Within DFT (PBEsol), cubic W₃Pt intermetallic (Pm-3n) is found to have a bulk modulus of 324 GPa.
tetragonal Hf₂MnRh intermetallic (P4/mmm) was studied in r2SCAN meta-GGA, where its bulk modulus equals 190 GPa.
tetragonal MnFe₂PdPt₂ intermetallic (P4mm) was studied in DFT (PBEsol) (remark: not the ground state), where its bulk modulus equals 204 GPa.
Within PET-OMAD-S (machine-learned potential), tetragonal Au₄In intermetallic (I4/m) is found to have a bulk modulus of 132 GPa.